Calculated properties

non-crystalline InGaZnO₄, O atom (bonded to 1 In, 2 Ga and 1 Zn; 2.68 Å from the defect) at an O vacancy holding two H (charge 0; as two H on metals; the missing O was bonded to 2 Ga and 1 Zn; nearest metals Ga at 1.9 Å, Zn at 2.1 Å, Ga at 2.5 Å, Ga at 3.1 Å and Zn at 3.4 Å) by r2SCAN (remark: not checked against measurements; a learned potential made the glass; with the core hole its sign may differ) -> initial-state O 1s core-level binding energy shift relative to the O average in the defect-free film 0.53 eV, initial-state contribution to the O 1s binding energy shift, referenced to the same atom with no defect present 0.20 eV